First-principles data

Formula; System; Theory; Remark; Magnetisation integrated within the H2O group's atomic spheres at t = 10.3 fs [μB]; Magnetisation integrated within the H2O group's atomic spheres at t = 23.8 fs [μB]; Magnetisation integrated within the H2O group's atomic spheres at t = 38.8 fs [μB]; Magnetisation integrated within the H2O group's atomic spheres at t = 56.8 fs [μB]; Magnetisation integrated within the H2O group's atomic spheres at t = 76.3 fs [μB]
GaN(0001) with 3/4 ML OH and 1/4 ML H2O on the Ga top layer; recoil ejection of H2O from the surface, kick along the outward normal to the group H2O as a whole, which has 1 O-Ga bond to the surface and whose O lies 0.52 Å below the highest atom, 1.05 nm² cell at 0 K, one trajectory after a recoil of 2.574 eV; r2SCAN molecular dynamics; may be off, as the trajectory didn't conserve energy well; 0.00; 0.00; 0.00; 0.00; 0.00